rhombohedral Sr4ONH2 [R-3m], (01-18) surface
functional: r2SCAN+rVV10
workfunction: 2.7 eV

tetragonal BiY2O [P4/nmm], (110) surface
functional: r2SCAN meta-GGA
workfunction: 2.7 eV

rhombohedral Nb6Zr [R-3], (10-11) surface
functional: r2SCAN meta-GGA
workfunction: 3.8 eV

orthorhombic IrTa [Pmma], (001) surface
functional: r2SCAN meta-GGA
workfunction: 4.7 eV

Ni11GaGe4Si2O24 [P-3m1], (10-10) surface
functional: r2SCAN meta-GGA
workfunction: 4.4 eV

trigonal Be3Ni2Si [P-3m1], (11-20) surface, spin-restricted
functional: DFT (PBEsol)
workfunction: 5.1 eV

L10 ZnPd, (211) surface
functional: r2SCAN meta-GGA
workfunction: 4.4 eV

tetragonal W4UC4 [I4/m], (130) surface
functional: r2SCAN meta-GGA
workfunction: 4.0 eV

orthorhombic VO [Cmcm], (110) surface
functional: r2SCAN meta-GGA
workfunction: 3.2 eV

Y4C2Se [R-3m], (0001) surface
functional: r2SCAN+rVV10
workfunction: 4.0 eV

hexagonal Ba2Ge [P-62m], (10-10) surface
functional: r2SCAN meta-GGA
workfunction: 1.9 eV

hexagonal Sn2Rh3Ge [P-62m], (20-21) surface
functional: r2SCAN meta-GGA
workfunction: 4.6 eV

orthorhombic Zr6S [F222], (011) surface
functional: r2SCAN meta-GGA
workfunction: 3.6 eV

rhombohedral Co3MnY2 [R-3m], (11-23) surface
functional: r2SCAN meta-GGA
workfunction: 3.2 eV

Mn3Co3Ge2P [P-62m], (10-10) surface
functional: r2SCAN meta-GGA
workfunction: 4.3 eV

hexagonal Bi2InRh3 [P6_3/mcm], (10-11) surface
functional: r2SCAN+rVV10
workfunction: 4.4 eV

LuMn3B2 [P6/mmm], (30-31) surface
functional: r2SCAN meta-GGA
workfunction: 3.8 eV

tetragonal BiPb2In [I4/mmm], (110) surface
functional: r2SCAN meta-GGA
workfunction: 4.0 eV

trigonal Al3Tc3Hf2Sc4 [P-3m1], (01-13) surface
functional: r2SCAN meta-GGA
workfunction: 3.9 eV

monoclinic Cr2FeTe4 [C2/m], (30-1) surface
functional: r2SCAN meta-GGA
workfunction: 5.0 eV

Sc4SiTe3 [P2/c], (121) surface
functional: r2SCAN meta-GGA
workfunction: 3.5 eV

trigonal In3Ca9O2 [P-3m1], (10-13) surface
functional: r2SCAN meta-GGA
workfunction: 2.8 eV

rhombohedral Mo6W [R-3m], (21-37) surface
functional: r2SCAN+D4
workfunction: 4.0 eV

Cu3Ti-type SnCu3, (100) surface
functional: r2SCAN meta-GGA
workfunction: 4.7 eV

trigonal ScTbSe2 [P-3m1], (20-21) surface
functional: r2SCAN meta-GGA
workfunction: 3.5 eV

cubic La4Ge3 [I-43d], (100) surface
functional: r2SCAN meta-GGA
workfunction: 2.0 eV

orthorhombic SnCu5Th [Pnma], (012) surface
functional: r2SCAN+rVV10
workfunction: 4.1 eV

orthorhombic HgAu2 [Immm], (010) surface
functional: r2SCAN+rVV10
workfunction: 4.8 eV

rock salt ThN [Fm-3m], (100) surface
functional: r2SCAN meta-GGA
workfunction: 2.2 eV
expt.: ThN (Fm-3m): work function 3.1 eV

hexagonal Zr3BSe2 [P6_3/mmc], (10-12) surface
functional: r2SCAN meta-GGA
workfunction: 3.1 eV

orthorhombic HfGe2 [Fddd], (101) surface
functional: r2SCAN meta-GGA
workfunction: 4.8 eV

zinc blende Sn0.5Ge0.5, (110) surface
functional: r2SCAN meta-GGA
workfunction: 4.6 eV